| crystal | system | functional | remark | C_Q (e²qQ/h) of ¹⁷O [MHz] |
|---|---|---|---|---|
| amorphous In-Ga-Zn oxide (In:Ga:Zn = 2:3:1) | O atom (bonded to 2 In and 1 Ga; 2.35 Å from the defect) at an O vacancy (charge 0; the missing O was bonded to 2 In, 1 Ga and 1 Zn; nearest metals Zn at 1.6 Å, Ga at 1.7 Å, In at 2.4 Å, In at 2.6 Å and In at 3.5 Å) | LAK on r2SCAN geometries | such values missed their lab check; a learned potential made the glass | 4.83 |
| amorphous In-Ga oxide (In:Ga = 1:5) | O atom (bonded to 1 In and 2 Ga at 1.83 to 2.13 Å), defect-free, quenched sample 5 | HSE06 on r2SCAN geometries | such values missed their lab check; a learned potential made the glass | 5.29 |